gaseous OsF, name: osmium monofluoride | PBE0-D3(BJ)//ωB97X-D3(BJ) (remark: not checked against measurements) | negative-ion vertical detachment energy: 2.03 eV
threefold-coordinated Si with two C and one N neighbours and an unpaired dangling bond, near the nitrided SiO2/4H-SiC(11-20) interface, 0.6 Å into the 4H-SiC from interface 2, total charge 0, reaction: Si• + H2O → Si-OH + H | r2SCAN+rVV10 + transition-state theory with a kT/h prefactor (remark: one path at one site in one model; the bonds that change differ from those named; an end point may not be fully relaxed; not checked against measurements) | log10 k_−1 (k_−1 in s⁻¹, reverse step, ZPE-corrected) at 125 °C: 2.2 | log10 k_−1 (k_−1 in s⁻¹, reverse step, ZPE-corrected) at 400 °C: 6.8
detachment of PF3 from surface-bound Mo(PF3), with both PF3 and Mo staying adsorbed, on Mo(110) | r2SCAN+rVV10//rev-vdW-DF2 (remark: the same calculation in rev-vdW-DF2 missed its lab check; no saddle, as the path falls straight to the products) | Ea along the proposed path (from the adsorbed reactant): 0.33 eV
the gas-phase dissociative electron attachment e⁻ + WCl3(OH) → WCl3⁻ + OH | PBE0-D3(BJ)//ωB97X-D3(BJ) (remark: not checked against measurements) | thermodynamic energy threshold E_thr at 0 K: 2.30 eV
Ir (iridium) (#225), self-supporting film (orientation (100), thickness 1.73 nm), 9-atomic-layer film with current flowing along [011] at 300 K | DFT (r2SCAN) (remark: not checked against measurements) | Sharvin conductance per unit width: 35.4 G₀/nm | ballistic conductance per unit area: 1.58 ×10¹⁵ S/m² | ballistic conductance per unit area relative to bulk: 0.789 | σ/σ_bulk in the constant relaxation time approximation with τ = τ_bulk: 0.659
hydroxylated (101) face of α-cristobalite (SiO2) bearing 4.9 Q³ silanols per nm², etch step (*O)3Si(CF3) + HF(g) → (*O)2SiF(CF3) + *OH (HF breaking the Si-O back bond), periodic slab with a lateral area of 1.63 nm² | transition-state theory on r2SCAN+rVV10 (remark: this method missed its lab check on barriers) | base-10 logarithm of the reaction rate in s⁻¹ per unoccupied site, starting from the gaseous reactant at 1 Torr and 25 °C: -12.0 | base-10 logarithm of the reaction rate in s⁻¹ per unoccupied site, starting from the gaseous reactant at 1 Torr and 250 °C: -5.9 | base-10 logarithm of the reaction rate in s⁻¹ per unoccupied site, starting from the gaseous reactant at 1 Torr and 600 °C: -2.5 | common logarithm of the rate coefficient in s⁻¹ for crossing the barrier from the adsorbed state at 25 °C: -10.3 | common logarithm of the rate coefficient in s⁻¹ for crossing the barrier from the adsorbed state at 250 °C: -0.7 | common logarithm of the rate coefficient in s⁻¹ for crossing the barrier from the adsorbed state at 600 °C: 4.4
the reaction Hf(HBr)(NH2)Br* → Hf(NH2)Br* + HBr* on Hf/N-terminated HfN(100) | optB88-vdW//rev-vdW-DF2 (remark: the same calculation in rev-vdW-DF2 missed its lab check; the program warned about an electronic state; freeing the products takes more than this barrier; only an estimate, as no saddle converged; a reactant or product has no intact minimum) | forward barrier Ea,fwd, referenced to the adsorbed reactant: 0.10 eV
dissociation of adsorbed SiHCl3 into SiCl3* and H* on Si-terminated Mo3Si(110) | RPBE//rev-vdW-DF2 (remark: the saddle is mainly another motion than the bond's breaking) | transition-state energy relative to the gas-phase reactant: 0.29 eV
F-doped amorphous In-Zn-O (one F_O, In:Zn = 1:2), at an O site originally bonded to Zn at 1.95 Å, In at 2.15 Å, In at 2.23 Å, Zn at 2.46 Å, In at 2.48 Å, Fermi level at the conduction band minimum, against ½F2 and ½O2 | DD-PBE0 (remark: a learned potential made the glass; not checked against measurements; one site in one model) | E_form, charge state +1: -1.04 eV | E_form, charge state -1: 1.26 eV
the gas-phase reaction AuMe3(PH3) → AuMe3 + PH3 | a collision-limit estimate on CCSD(T)//PBE0-D3(BJ) (remark: not checked against measurements) | log10(k∞,max/s⁻¹) at 200 °C: 5.3 | log10(k∞,max/s⁻¹) at 300 °C: 7.4 | log10(k∞,max/s⁻¹) at 400 °C: 8.9
reaction Ru(CH2CHCHCH2)(PhEt)* → Ru(cyclo[C(CHCH3)CHCHCHCHCH])(CH2CHCHCH2)* + H* on Ru(0001) precovered with 7.5 NH per nm², 1.59 nm² cell, PhEt: ethylbenzene | r2SCAN+rVV10//rev-vdW-DF2 (remark: the same calculation in rev-vdW-DF2 missed its lab check on clean surfaces' barriers) | forward barrier Ea,fwd, referenced to the adsorbed reactant: 0.75 eV | transition-state energy relative to the gas-phase reactant: -0.84 eV | transition-state destabilization relative to the clean surface, both energies referenced to the gas (positive = less stable): 2.61 eV
theta-aluminum(III) oxide, oxygen–aluminum divacancy, charge +2, spin 3/2, on the Al site with 4 O at a mean 1.77 Å and the O site with 3 Al at a mean 1.83 Å, about Cs symmetry, nucleus: Al with 6 O at 1.85 to 2.02 Å, 1.91 Å from the atom with the most spin, mean of 2 alike | DD-PBE0 on HSE06 geometries (remark: the ground state is unsure; the isotropic part lacks core polarization) | ²⁷Al isotropic hyperfine coupling constant: -7.97 MHz | b(²⁷Al) = (A∥ − A_iso)/2: 0.41 MHz